Calculations on a Ca dopant on a Sr site (Ca_Sr) (12-fold site) in Ba11Sr3 in C2/m (1 out of 6) with hybrid DFT (HSE06) yield a substitutional energy of 0.05 eV.
Calculations on a BaLa3(10-10) slab in R-3m (10.8-Å-thick slab) with DFT (r2SCAN) yield a work function φ of 2.61 eV.
With DFT (LDA), we obtain for Sc2PtNiZn4 in Amm2 a density of states within about 0.4 eV of the Fermi energy of 0.540 states/eV per atom.
Calculations on half-Heusler ZrRuSb with PBEsol+DMFT yield a long-time d-shell moment in the paramagnet (maximum over sites) of 0.134 Bohr magnetons and a largest instantaneous d-electron local moment of 1.454 Bohr magnetons.